Simulation summary

SiFI3* → SiI3* + F* step on the Si-terminated IrSi(011) slab (axes b < a < c) by harmonic transition-state theory on rev-vdW-DF2 (remark: this method missed its lab check on barriers; the path may rise further; only an estimate, as no saddle converged) → log₁₀ of the forward rate constant kf (s⁻¹) at 200 °C 11.7, log₁₀ of the forward rate constant kf (s⁻¹) at 300 °C 11.9, log₁₀ of the forward rate constant kf (s⁻¹) at 400 °C 12.1, log10 of the reverse rate constant in s⁻¹ at 300 °C, per site at unit coverages -3.6, log10 of the reaction probability per gas-surface collision at 300 °C 0.0
amorphous Al2O3 on β-Ga2O3(-201), O atom (bonded to 4 Ga at 1.91 to 2.11 Å; 5.9 Å into the β-Ga2O3 from the interface) in a stack by HSE06 ΔSCF (remark: atoms' shifts narrowly missed their lab check; one small model of the interface; the glass has partly ordered) → ΔEB(O 1s) relative to the average inside β-Ga2O3 0.02 eV
polar orthorhombic (Pca21) HfO2 with Ca on 6.25% of the cation sites and compensating vacancies on 3.12% of the O sites, (111) growth plane, 0% biaxial strain, disorder represented by a single quasi-random Hf30Ca2O62 supercell by r2SCAN+rVV10 → mean Z* of Ca 2.54 e, mean Z* of Hf 5.14 e, mean Z* of O -2.57 e
α-Al2O3, native O interstitial (O_{i}), charge -1, spin 1/2, about C2 symmetry, nucleus: Al with 6 O at 1.84 to 2.06 Å, 1.84 Å from the atom with the most spin, mean of 2 alike by r2SCAN on HSE06 geometries (remark: this charge is never the stable one) → aluminum-27 nuclear quadrupole coupling eQV_zz/h -7.90 MHz, site spin magnetisation (Voronoi-cell integration) -0.005 electrons
monoclinic (P21/c) Hf0.5Zr0.5O2 with Er on 6.25% of the cation sites and compensating vacancies on 1.56% of the O sites, stress-free, one quasi-random Hf15Zr15Er2O63 cell by r2SCAN → εr^S (static, mean) 18.5, smallest principal static relative permittivity, strain-clamped 15.7, intermediate principal component of the static permittivity tensor (clamped) 19.1, largest eigenvalue of the static dielectric tensor at fixed strain 20.6
wurtzite AlN, Ge replacing N (Ge_{N}), total magnetic moment 0 μB for q = +5 and 1 μB for q = +4 by r2SCAN (remark: one charge is never the lowest (negative U); an unsure charge correction; such energies were too low in their lab check) → Eem^vert (e⁻ capture, initial q = +5) 2.69 eV, vertical absorption energy for exciting a valence band electron to the defect at charge +5 2.21 eV
reaction between RhCl3 and SiCl3 adsorbates giving surface-bound RhCl2 and SiCl4 on the Si-terminated (011) face of MnP-structured RhSi (axes chosen so that b < a < c) by harmonic transition-state theory on rev-vdW-DF2 (remark: this method missed its lab check on barriers; further bonds break past the saddle) → base-10 logarithm of the per-site forward rate constant in s⁻¹ at 200 °C and unit coverages 1.2, base-10 logarithm of the per-site forward rate constant in s⁻¹ at 300 °C and unit coverages 3.3, base-10 logarithm of the per-site forward rate constant in s⁻¹ at 400 °C and unit coverages 4.7, log10 of the reverse rate constant in s⁻¹ at 300 °C, per site at unit coverages 7.6
splitting of AlH(CH3)I* into AlHI* and CH3* on Al-terminated γ-TiAl(110) by harmonic transition-state theory on r2SCAN+rVV10//rev-vdW-DF2 (remark: the same calculation in rev-vdW-DF2 missed its lab check on barriers; the slab's lower magnetic state isn't used) → log₁₀ of the forward rate constant kf (s⁻¹) at 200 °C 8.2, log₁₀ of the forward rate constant kf (s⁻¹) at 300 °C 8.9, log₁₀ of the forward rate constant kf (s⁻¹) at 400 °C 9.4, log10 of the reverse rate constant in s⁻¹ at 300 °C, per site at unit coverages 11.9, log10 of the reaction probability per gas-surface collision at 300 °C 0.0